Task: estimate the r²SCAN result for Mg12In3Al in P4/mmm.
Answer: worst-axis ρ0λ 11.0 ×10⁻¹⁶ Ω m²

Q: What does r²SCAN give for Sr3MgGa in Cmcm?
A: The worst-axis ρ0λ is 36.0 ×10⁻¹⁶ Ω m².

Q: What does r²SCAN give for Ca3Pt2Ge2 in Pbcm?
A: The worst-axis ρ0λ is 92.5 ×10⁻¹⁶ Ω m².

Q: What does r²SCAN give for Sr2Cu4AuSb3 in P-4m2?
A: The worst-axis ρ0λ is 60.1 ×10⁻¹⁶ Ω m².

Task: estimate the r2SCAN+rVV10 result for Ta2CSe2 in P-3m1.
Answer: worst-axis ρ0λ 554 ×10⁻¹⁶ Ω m²

Task: estimate the r²SCAN result for ErZn3 in Pnma.
Answer: worst-axis ρ0λ 25.5 ×10⁻¹⁶ Ω m²

Task: estimate the r²SCAN result for Sc8As3SeS4 in R-3m.
Answer: worst-axis ρ0λ 16.2 ×10⁻¹⁶ Ω m²

Task: estimate the r²SCAN result for Y3CuS in Pnma.
Answer: worst-axis ρ0λ 123 ×10⁻¹⁶ Ω m²

Q: What does r2SCAN+rVV10 give for La12Co5Rh in C2/m?
A: The worst-axis ρ0λ is 31.9 ×10⁻¹⁶ Ω m² and the degree of spin polarization of the current is -5 %.

Task: estimate the r²SCAN result for LaRh in Cmcm.
Answer: worst-axis ρ0λ 40.0 ×10⁻¹⁶ Ω m²

Task: estimate the r²SCAN result for SrPd2As2 in I4/mmm.
Answer: worst-axis ρ0λ 46.3 ×10⁻¹⁶ Ω m²

Q: What does r²SCAN give for MgAg6Zn3 in P21/m?
A: The worst-axis ρ0λ is 12.0 ×10⁻¹⁶ Ω m².

Q: What does r²SCAN give for Zr4TaRu5 in P4/mmm?
A: The worst-axis ρ0λ is 22.8 ×10⁻¹⁶ Ω m².

Q: What does r²SCAN give for Mg2HfSn in P4/mmm?
A: The worst-axis ρ0λ is 16.5 ×10⁻¹⁶ Ω m².

Task: estimate the r2SCAN+rVV10 result for AuTeSe in P3m1.
Answer: worst-axis ρ0λ 10.9 ×10⁻¹⁶ Ω m²

Task: estimate the r²SCAN result for LaPdAs in P6_3/mmc.
Answer: worst-axis ρ0λ 426 ×10⁻¹⁶ Ω m²

Q: What does r2SCAN+rVV10 give for Ag2SnAsTe4 in P2/m?
A: The worst-axis ρ0λ is 34.7 ×10⁻¹⁶ Ω m².

Q: What does r²SCAN give for Sc5Si2Bi2 in Cmce?
A: The worst-axis ρ0λ is 95.6 ×10⁻¹⁶ Ω m².

Task: estimate the r2SCAN+U+rVV10 result for Ag5CuBr8 in I-4.
Answer: worst-axis ρ0λ 84.9 ×10⁻¹⁶ Ω m² and degree of spin polarization of the current -15 %

Q: What does r2SCAN+rVV10 give for EuCuBi in P6_3/mmc?
A: The worst-axis ρ0λ is 220 ×10⁻¹⁶ Ω m² and the degree of spin polarization of the current is 92 %.

Task: estimate the r²SCAN result for ScTiSb in P4/nmm.
Answer: worst-axis ρ0λ 39.3 ×10⁻¹⁶ Ω m²

Q: What does r²SCAN give for NiPd2Pt6 in C2/m?
A: The worst-axis ρ0λ is 12.0 ×10⁻¹⁶ Ω m² and the degree of spin polarization of the current is 15 %.

Q: What does r²SCAN give for SrSi in Pnma?
A: The worst-axis ρ0λ is 97.0 ×10⁻¹⁶ Ω m².

Q: What does r²SCAN give for SrYIn2 in P4/mmm?
A: The worst-axis ρ0λ is 17.6 ×10⁻¹⁶ Ω m².